## CH₃CH₂I* → CH₃CHI* + H* on Rh(111) at a MeCp precoverage of 1.9 nm⁻², periodic surface cell of 1.57 square nanometres
optB88-vdW//rev-vdW-DF2 results
remark: the same calculation in rev-vdW-DF2 missed its lab check on clean surfaces' barriers; an adsorbed state may be short-lived; only an estimate, as no saddle converged; further bonds break past the saddle; the top lies below the separated reactants or products
reverse activation barrier from the separately adsorbed products: -0.21 eV

## reaction HCOOH* → HCO* + OH* on Ru(10-15) precovered with 1.2 dmbd per nm², 1.69 nm² cell, dmbd: 2,3-dimethylbutadiene
optB88-vdW//rev-vdW-DF2 results
remark: the same calculation in rev-vdW-DF2 missed its lab check on clean surfaces' barriers
reverse activation barrier from the separately adsorbed products: 1.40 eV

## the reaction SiHCl3* → SiHCl2* + Cl* on Co/Si-terminated CoSi(100) precovered with 1.9 (EtCp) per nm², 1.56 nm² cell
RPBE//rev-vdW-DF2 results
remark: DFT didn't follow the whole path
reverse activation barrier from the separately adsorbed products: 1.45 eV

## H₂_ad → 2 H_ad on Ir(111) with a preadsorbed N layer of 5.8 atoms nm⁻², periodic surface cell of 1.03 square nanometres
rev-vdW-DF2 results
remark: this method missed its lab check on clean surfaces' barriers; the saddle is mainly another motion than the bond's breaking
reverse activation barrier from the separately adsorbed products: 0.88 eV
energy of the transition state relative to the gas-phase reactant: -0.05 eV

## Si₃H₈* → SiH₃SiHSiH₃* + H* on δ-Ni₂Si(100) (b < a < c), Ni-terminated, 13.4 Si nm⁻² precoverage, periodic surface cell of 1.05 square nanometres
r2SCAN+rVV10//rev-vdW-DF2 results
remark: the same calculation in rev-vdW-DF2 missed its lab check on clean surfaces' barriers; the surface itself rearranges
reverse activation barrier from the separately adsorbed products: 2.28 eV

## breakup of surface-bound HCOOH into adsorbed HCO and OH fragments on the (321) face of molybdenum already carrying 3.0 (CH₃)₃CN per square nanometer, periodic surface cell of 1.67 square nanometres
optB88-vdW//rev-vdW-DF2 results
remark: the same calculation in rev-vdW-DF2 missed its lab check on clean surfaces' barriers; the layer has a lower arrangement that the search missed; counts from the reactant's rearranged layer; the top may be too high, as its layer is in a higher form than the reactant's; the search may have missed a lower arrangement of the layer
reverse activation barrier from the separately adsorbed products: 2.16 eV

## dissociation of adsorbed CoCl₂ into adsorbed CoCl and Cl on the I-covered, Si-terminated CoSi₂(111) surface (6.3 I nm⁻²), periodic surface cell of 1.12 square nanometres
r2SCAN+rVV10//rev-vdW-DF2 results
remark: the same calculation in rev-vdW-DF2 missed its lab check on clean surfaces' barriers; the layer has a lower arrangement that the search missed; the saddle has no imaginary mode on a rigid slab; counts from the reactant's rearranged layer; the top may be too high, as its layer is in a higher form than the reactant's
reverse activation barrier from the separately adsorbed products: 1.41 eV
energy of the transition state relative to the gas-phase reactant: -1.15 eV
energy of the transition state less that on the clean surface, both relative to the gas: 1.53 eV

## surface reaction SiH₃Cl* → SiH₃* + Cl* on NiSi (111), Ni/Si-terminated, carrying 1.9 Cp per nm² beforehand, periodic surface cell of 1.54 square nanometres
r2SCAN+rVV10//rev-vdW-DF2 results
remark: the same calculation in rev-vdW-DF2 missed its lab check on clean surfaces' barriers
reverse activation barrier from the separately adsorbed products: 1.57 eV
energy of the transition state relative to the gas-phase reactant: -0.46 eV

## dissociation of adsorbed SiH₂Cl₂ into SiHCl₂* and H* on Si-terminated Mo₃Si(110) bearing 3.7 PF₃ per nm², periodic surface cell of 1.35 square nanometres
rev-vdW-DF2 results
remark: this method missed its lab check on clean surfaces' barriers; the layer rearranges into a higher form than its reference, and a lower one may exist
reverse activation barrier from the separately adsorbed products: 0.37 eV
energy of the transition state relative to the gas-phase reactant: -0.62 eV
energy of the transition state less that on the clean surface, both relative to the gas: 0.79 eV

## reaction Al(CH3)3* → Al(CH3)2* + CH3* on Al/Sc-terminated Al3Sc(111) precovered with 2.5 Me-amd per nm², 2.03 nm² cell, Me-amd: N,N'-dimethylacetamidinate
RPBE//rev-vdW-DF2 results
remark: the barrier may be too high, as the path starts above the reactants' lowest state; the surface itself rearranges; the layer rearranges into a higher form than its reference, and a lower one may exist; the top lies below the separated reactants or products
reverse activation barrier from the separately adsorbed products: -0.48 eV
energy of the transition state relative to the gas-phase reactant: 0.75 eV

## H₂* → 2 H* on Al-terminated Al₃Ta(110) with 10.0 C atoms per nm² preadsorbed, periodic surface cell of 1.4 square nanometres
optB88-vdW//rev-vdW-DF2 results
remark: the same calculation in rev-vdW-DF2 missed its lab check on clean surfaces' barriers; the surface itself rearranges; the layer rearranges into a lower form than its reference; counts from the reactant's rearranged layer; may include a further rebuilding of the surface; the products may have a lower form, or attract; a lower path may have been missed
reverse activation barrier from the separately adsorbed products: 1.18 eV

## H loss from Si₃H₈* to give SiH₃SiHSiH₃* and H* on the Si-terminated (112) facet of tetragonal-phase MoSi₂ already carrying 5.6 I adatoms per nm², periodic surface cell of 1.24 square nanometres
rev-vdW-DF2 results
remark: this method missed its lab check on clean surfaces' barriers; the surface itself rearranges; the layer rearranges into a higher form than its reference, and a lower one may exist; the barrier may be far too high, as the path may not begin at the reactant's lowest pose; the search may have missed a lower arrangement of the layer
reverse activation barrier from the separately adsorbed products: 1.24 eV

## the reaction SiH4* + F* → SiH3* + HF* on Si-terminated NbSi2(10-12) precovered with 16.3 F per nm², 1.53 nm² cell
optB88-vdW//rev-vdW-DF2 results
remark: the same calculation in rev-vdW-DF2 missed its lab check on clean surfaces' barriers; the surface itself rearranges; the layer rearranges into a higher form than its reference, and a lower one may exist; the layer has a lower arrangement that the search missed; may include a further rebuilding of the surface; only an estimate, as no saddle converged
reverse activation barrier from the separately adsorbed products: 1.57 eV

## the reaction H2* + Cl* → HCl* + H* on Si-terminated PtSi(011) (axes b < a < c) precovered with 6.3 Cl per nm², 1.58 nm² cell
optB88-vdW//rev-vdW-DF2 results
remark: the same calculation in rev-vdW-DF2 missed its lab check on clean surfaces' barriers; the surface itself rearranges
reverse activation barrier from the separately adsorbed products: 0.76 eV

## adsorbed HCl splitting into Cl* and H* on the Al/Rh-terminated RhAl (110) facet precovered with 6.9 Cl per nm², periodic surface cell of 1.01 square nanometres
optB88-vdW//rev-vdW-DF2 results
remark: the same calculation in rev-vdW-DF2 missed its lab check on clean surfaces' barriers
reverse activation barrier from the separately adsorbed products: 1.14 eV

## reaction H2* → 2 H* on Si-terminated IrSi(011) (axes b < a < c) precovered with 15.3 Si per nm², periodic surface cell of 1.57 square nanometres
RPBE//rev-vdW-DF2 results
remark: the surface itself rearranges; the layer is metastable
reverse activation barrier from the separately adsorbed products: 2.06 eV